DFT results

Q: What does r2SCAN+rVV10//rev-vdW-DF2 give for the reaction CH3CH2I* → CH3CHI* + H* on Rh(111) precovered with 5.0 I per nm² (1.01 nm² cell) (remark: the same calculation in rev-vdW-DF2 missed its lab check on clean surfaces' barriers; the slab's lower magnetic state isn't used; the clean surface's value is doubtful)?
A: The ΔΔE_TS (covered − clean, each vs. gas phase) is 1.59 eV.

Task: estimate the optB88-vdW//rev-vdW-DF2 result for the reaction Ir(CH2CHCHCH2)(Cp)* → Ir(CH2CHCCH2)(Cp)* + H* on Ir(111) precovered with 5.6 NH per nm² (supercell area of 1.61 nm²) (remark: the same calculation in rev-vdW-DF2 missed its lab check on clean surfaces' barriers; the layer has a lower arrangement that the search missed; counts from the reactant's rearranged layer; the top may be too high, as its layer is in a higher form than the reactant's; the search may have missed a lower arrangement of the layer; it binds differently on the clean surface).
Answer: ΔΔE_TS (covered − clean, each vs. gas phase) 0.91 eV

Task: estimate the rev-vdW-DF2 result for the step MoO2Cl2* + Al* → MoO2Cl* + AlCl* on Mo(110) with a preadsorbed Al coverage of 14.3 nm⁻² (supercell area of 1.12 nm²) (remark: this method missed its lab check on clean surfaces' barriers; the barrier may be too low, as DFT didn't follow the whole path; the clean surface was searched harder than the layer).
Answer: ΔΔE_TS (covered − clean, each vs. gas phase) 1.72 eV

Q: What does optB88-vdW//rev-vdW-DF2 give for the reaction CH3CH2I* → CH2CH2I* + H* on Ru(0001) precovered with 2.0 CH2CHCHCH2 per nm² (1.02 nm² cell) (remark: the same calculation in rev-vdW-DF2 missed its lab check on clean surfaces' barriers; the saddle is mainly another motion than the bond's breaking; the clean surface's value is doubtful; further bonds break past the saddle; the top lies below the separated reactants or products)?
A: The ΔΔE_TS (covered − clean, each vs. gas phase) is 0.15 eV.